Simulation summary

Within r²SCAN+rVV10, the band of the rock of CH3 bonded to N (mixed with the rock of CH3 bonded to C; the higher in wavenumber of 2 such; 3 modes per cell) at the reacting site before the step O-H* + O-Hf(NEtMe)3* → (O)2Hf(NEtMe)2* + HNEtMe (earlier: Hf(NEtMe)4 binds at O-H and loses NEtMe as HNEtMe) on amorphous SiO2 surface carrying 4.1 × 10¹⁴ OH/cm² (cell area 1.5 nm²) (remark: such values missed their lab check in r2SCAN+rVV10; one small patch, and a learned potential made the glass) is found to have an ω_harm (intensity-weighted mean) of 1241 cm^-1.